DFT results

Calculations on the etch step (*N)2SiF2 + H2O(g) → (*N)SiF2(OH) + *NH (H2O breaking the Si-N back bond; once the site has reacted with 1 HF) on β-Si$_3$N$_4$(10$\bar{1}$0) with surface group densities of 4.5 nm⁻² for NH$_2$ and 4.5 nm⁻² for NH (in-plane cell area of 1.32 nm²) with transition-state theory on HSE06-D3(BJ)//r2SCAN+rVV10 with a ωB97M-V cluster correction (remark: r2SCAN+rVV10 missed its lab check on barriers; a lower path may exist) yield a log₁₀ of the barrier-crossing rate (s⁻¹ per free site) from the gas phase at 250 °C and 1 Torr of -12.1, a log₁₀ of the barrier-crossing rate (s⁻¹ per free site) from the gas phase at 600 °C and 1 Torr of -6.5, a base-10 logarithm of the first-order rate constant in s⁻¹ for reaction of the adsorbed reactant at 25 °C of -22.9, a base-10 logarithm of the first-order rate constant in s⁻¹ for reaction of the adsorbed reactant at 250 °C of -8.1 and a base-10 logarithm of the first-order rate constant in s⁻¹ for reaction of the adsorbed reactant at 600 °C of -0.2.